Within HSE06, RhAsP in P21/c is found to have a theoretical band gap of 0.54 eV.